HSE06 gives a silicon monovacancy adjacent to a fluorine dopant on a carbon site in 4H-silicon carbide (4H polytype, charge 0, spin 1/2, on the hexagonal site of C and the quasi-cubic site of Si, about C1 symmetry, nucleus: F with 2 Si at 1.89 to 1.94 Å, part of the defect, 3.48 Å from the atom with the most spin) (remark: in a test radical the isotropic part was over 25% off the all-electron value) an isotropic ¹⁹F hyperfine coupling a of -10.4 MHz and an axial ¹⁹F hyperfine coupling b (A∥ = a + 2b) of 1.48 MHz.